rev-vdW-DF2//r²SCAN+rVV10 gives the reaction PH2(tBu) → PH2* + tBu* (opening one of the surface's Si-Si bonds; PH2(tBu) = (tert-butyl)phosphine) on silicon (100) surface, 2×1 dimer reconstruction, with one hydrogen atom on each dimer atom (1.18 nm² of surface per supercell) (remark: r2SCAN+rVV10 missed its lab check on barriers) an activation barrier from the adsorbed state of 2.06 eV and a saddle-point energy relative to the isolated reactants of 1.72 eV.
DFT-r2SCAN predicts that tetragonal (P42/nmc) HfO₂ doped with Si on 6.25% of the cation sites, plus uncompensated vacancies on 1.56% of the O sites (no applied stress, one SQS realization with cell contents Hf₃₀Si₂O₆₃) (remark: the same calculation in r2SCAN+rVV10 missed its lab check; the tetragonal cell is distorted, and is tetragonal only on average) has a direction-averaged clamped-strain static permittivity of 57.3, a smallest principal component of the clamped static dielectric tensor of 19.3, an intermediate principal value of the clamped static dielectric tensor of 40.4 and a highest principal static relative permittivity at constant strain of 112.2.
DFT-HSE06 predicts that a C DB backed by three Si atoms near the interface of SiO₂ with the polar faces of 4H-SiC, interface model 4 (1.0 Å from the SiO₂/4H-SiC(0001̄) C-face interface (interface 2), on the 4H-SiC side) (remark: one site in one model; shallow levels aren't counted) has a most stable defect charge state at the valence-band edge of 4H-SiC of 0.00 e and an equilibrium charge state at E_F = E_C in 4H-SiC of -1 e.
B2GP-PLYP-D3(BJ)//ωB97X-D3(BJ) gives gaseous WH (name: tungsten monohydride) (remark: not checked against measurements; includes a large, rough spin-orbit shift) a vertical ionization potential of 7.91 eV and an IP_ad of 7.90 eV.